* amorphous InGaZnO4 of low density (5.24 g/cm³), Zn atom (neighbours O at 1.90, 1.93 and 2.13 Å; nearest metal Ga at 2.75 Å; 1.7 Å from the defect) at an O vacancy (charge +1; the missing O was bonded to 1 In and 2 Zn; nearest metals Zn at 1.7 Å, In at 2.2 Å, Zn at 2.3 Å, Zn at 3.7 Å and In at 4.0 Å): DFT-r2SCAN (remark: a learned potential made the glass; this form is never the stable one in HSE06) s contribution to the local spin moment in the PAW sphere 0.034 electrons, p-electron spin moment of the atom within its PAW sphere 0.040 electrons, l = 2 spin population in the atom's PAW augmentation sphere 0.007 electrons